BaSr2S3 [Immm], F substituting for S (site 1 of 2), 1 in 15; r²SCAN; unit-cell parameter a: 4.338 Å; b-axis lattice constant: 6.103 Å; unit-cell edge length c: 13.12 Å; ⟨d⟩ from the doped site to its 6 NNs: 3.112 Å; change in cell volume per atom: -1.821 %
ditungsten boride (W2B) [I4/mcm, tetragonal], neutral boron monovacancy, supercell size: 24 atoms; optB88-vdW; density of states within about 0.4 eV of the Fermi energy: 0.538 states/eV per atom
AgPdSr2 [P2_1/m, monoclinic]; PET-OMat-S (machine-learned potential); lowest optical phonon frequency at Γ (imaginary shown as negative): 50.09 cm-1
Ag2Ca4GaIn (11-20) [R-3m, rhombohedral], film 13.0 angstroms in thickness; HSE06; WF: 3.2 eV